Calculated properties

NbZr$_2$C$_2$N (P$\bar{3}$m1) was studied in PBEsol+DMFT, where its maximum long-time d-shell magnetic moment in the paramagnetic phase equals 0.041 μ_B, its maximum instantaneous local moment of a d shell equals 1.659 μ_B and its QP mass enhancement equals 1.027. Ag$_4$TiY (Cmmm) was studied in PBEsol+DMFT, where its maximum long-time d-shell magnetic moment in the paramagnetic phase equals 0.889 μ_B, its maximum instantaneous local moment of a d shell equals 1.835 μ_B and its QP mass enhancement equals 1.847. Al$_2$PdCuZr$_2$ (C2/m) was studied in PBEsol+DMFT, where its maximum long-time d-shell magnetic moment in the paramagnetic phase equals 0.021 μ_B, its maximum instantaneous local moment of a d shell equals 0.767 μ_B and its QP mass enhancement equals 1.003. Within PBEsol+DMFT, AgPdLu$_2$ (P4/mmm) is found to have a maximum long-time d-shell magnetic moment in the paramagnetic phase of 0.019 μ_B, a maximum instantaneous local moment of a d shell of 0.763 μ_B and a QP mass enhancement of 1.004.